Calculated properties

formula & space group & system & observed & functional & remark & result \\
\hline
InAlGa4As6 & P3m1 & - & - & HSE & - & theoretical energy band gap 1.10 eV \\
gallium sulfide GaS & Pnnm, #58 & - & GaS (phase not stated): band gap 2.5 eV (indirect, bulk) & HSE06@PBE & - & theoretical energy band gap 2.97 eV \\
manganese zinc sulfide MnZnS$_2$ & P3m1, #156 & (11$\bar{2}$0) face, 5.8 Å film & - & r²SCAN & not the ground state & maximum local spin moment 4.417 μ_B \\
1T-HfS$_2$ & - & free-standing 2D crystal, 3 layers & - & PBE+D3(BJ) & - & energy of cleavage 0.43 J m-2 \\
lead hafnium titanium oxide Pb$_2$HfTiO$_6$ & I4mm, #107 & neutral O vacancy ($\mathrm{V_{O}}$) (next to 1 Hf), 30-atom cell & - & GGA-PBE & - & theoretical width of the largest electronic gap close to E$_F$ 1.181 eV; theoretical energy separation between the highest filled and lowest empty states 0.217 eV \\
aluminum oxide Al$_2$O$_3$ & - & thin (100)-oriented layer, about 12 Å thick, with Ga for the outermost Al & - & GGA-PBEsol & - & VBM depth below vacuum 7.20 eV \\
rhodium tantalum oxide RhTaO$_4$ & I4$_1$md, #109 & - & - & GGA-PBEsol & - & volume 11.1 Å^3/atom \\
hexagonal Li$_3$Sb & P6$_3$/mmc, #194 & neutral Li-on-Sb antisite defect ($\mathrm{Li_{Sb}}$), 24-atom cell, Sb-rich & - & GGA-PBEsol & - & formation enthalpy 4.70 eV \\
ScBi2FeO6 & R3 & neutral Fe-on-Bi antisite (site 2 of 2), 30-atom cell & - & GGA-PBEsol & not the ground state & total spin moment per cell 20 μ_B; maximum local spin moment 3.731 μ_B \\
tungsten molybdenum sulfide WMo$_3$S$_8$ & Pmm2, #25 & neutral Mo vacancy ($\mathrm{V_{Mo}}$) (site 3 of 3), 24-atom cell & - & PBE+D3(BJ) & - & average outward relaxation of the first-neighbor shell around the defect -0.016 Å; largest displacement of a host atom 0.029 Å \\
Sb$_2$Te$_3$ & - & neutral Te vacancy ($\mathrm{V_{Te}}$) (3-fold site) in a sheet, under -2% of biaxial strain in its plane, 45-atom cell, Sb-rich & - & r²SCAN & doubtful: it includes the strain energy of another functional's geometry & formation enthalpy 1.26 eV \\
yttrium silver telluride YAgTe$_2$ & P$\bar{4}$2$_1$m, #113 & (100) face, 13.8 Å film & - & GGA-PBEsol & - & VBM depth below vacuum 5.36 eV \\
Sb$_4$Se$_3$Te$_3$ & Pm, #6 & free-standing 2D crystal, 1 layer & - & PBE+D3(BJ) & - & energy of cleavage 0.45 J m-2 \\
Cd$_4$S$_2$TeSe & Pm, #6 & - & - & PET-MAD-S 1.6+D3(BJ) (machine-learned potential) & - & formation energy -0.72 eV per atom \\
PtSeTe(11$\bar{2}$0) & P3m1, #156 & 5.9 Å film & - & optB88-vdW & - & vacuum work function 5.30 eV \\
gamma-SnF2 & P41212 & (001) surface, 12.4 Å film & - & SevenNet-l3i5 (machine-learned potential) & - & surface formation energy 0.06 J m-2 \\
MoCrB2 & I41md & - & - & GGA-PBE & - & formation energy -0.49 eV per atom \\
Al$_2$Ga$_2$PSb$_3$ & Amm2, #38 & - & - & GGA-PBEsol & - & mean nearest-neighbour (NN) distance of aluminum for a coordination number of 4 2.595 Å \\
rhenium cobalt phosphide ReCoP & Pnma, #62 & - & - & PET-OMat-S (machine-learned potential) & - & frequency of the lowest Γ-point optical mode (negative values denote imaginary frequencies) 123.2 cm^-1 \\
InSbSe3 & - & neutral Se-on-Sb antisite in a sheet, 20-atom cell & - & r²SCAN & doubtful & N(E) within ~0.4 eV of E$_F$ 0.164 states/eV per atom \\
sodium silver selenide NaAgSe & P4/nmm, #129 & neutral Ag-on-Na antisite defect ($\mathrm{Ag_{Na}}$), 24-atom cell & - & r²SCAN & - & theoretical width of the largest electronic gap close to E$_F$ 0.386 eV; theoretical energy separation between the highest filled and lowest empty states 0.386 eV \\
Ga$_2$CS & R3m, #160 & - & - & PET-MAD-S 1.6 (machine-learned potential) & - & K$_0$ 94 GPa \\
hafnium tantalum telluride HfTaTe$_4$ & P2/m, #10 & substitutional Bi on the Te site ($\mathrm{Bi_{Te}}$) (next to 2 Hf and 1 Ta), 1 in 16 & - & DFT-LDA & doubtful: the cells may differ in a second way, such as a distortion that only some of them made, so their differences needn't come from the stated change & N(E) within ~0.4 eV of E$_F$ 0.484 states/eV per atom \\
intermetallic Ti$_2$RuAl$_3$ & I$\bar{4}$m2, #119 & substitutional Ge on the Al site ($\mathrm{Ge_{Al}}$) (next to 6 Al and 6 Ti), 16.7% Ge & - & revPBE & - & N(E) within ~0.4 eV of E$_F$ 0.558 states/eV per atom \\
Zn3Cd2HgS6 & Pm & - & - & GGA-PBEsol & - & effective mass of electrons 0.12 m_0 \\
In$_2$AlPSb$_2$ & Cm, #8 & - & - & GGA-PBEsol & - & frequency of the lowest Γ-point optical mode (negative values denote imaginary frequencies) 46.36 cm^-1 \\
L12 ZnPt$_3$(111) & Pm$\bar{3}$m, #221 & 6.8 Å film & - & RPBE & - & theoretical energy band gap 0.00 eV \\
Ti2Nb3N5 & P-6m2 & Hf substituting for Ti, 25% Hf & - & DFT-LDA & - & unit-cell parameter a 2.914 Å; c 13.93 Å; ⟨d$_{NN}$⟩ (dopant site, 6-fold coordination) 2.233 Å; change in average atomic volume 1.975 % \\
Ga3Al2As2Sb3 & Cm & neutral Sb-on-Al antisite (next to 4 Sb), 30-atom cell, from the pure elements & - & PET-OMat-S (machine-learned potential) & - & formation enthalpy 1.68 eV \\
umangite (Cu$_3$Se$_2$) & - & - & formation enthalpy -96.8 kJ/mol (298.15 K, mean of direct synthesis calorimetry and electrochemical cell results) & GGA-PBEsol & - & formation energy -0.14 eV per atom \\
tin sulfide SnS$_2$ & Fd$\bar{3}$m, #227 & (001) face, 5.3 Å film & bulk SnS2 (CdI2 type, P-3m1): smallest direct gap 2.88 eV (single crystal, forbidden direct transitions, optical absorption) & PBE0@PBE & - & theoretical direct gap E$_g$,dir 2.845 eV \\
GaAlPAs & Pmm2, #25 & substitutional Zn on the Al site ($\mathrm{Zn_{Al}}$), 1 in 8 & - & DFT-LDA & - & energy of substitution 1.23 eV \\